DFT results

formula; system; functional; remark; change in energy [meV/Å²]; change in the electrostatic potential step (vacuum above minus below) [V]; change in the conduction band offset (GaSe-type AlS's edge minus the polar layer's) [eV]; change in the mean electrostatic potential at GaSe-type AlS's atoms relative to the polar layer's [V]
monolayer GaSe-type AlS on a polar α-In2Se3-type Ga2S3 monolayer; 1×1 on 1×1 cells, the polar layer strained to fit, as the polar layer's dipole switches from away from GaSe-type AlS to toward it; rev-vdW-DF2; not checked against measurements; 0.61; 2.826; -1.466; 1.384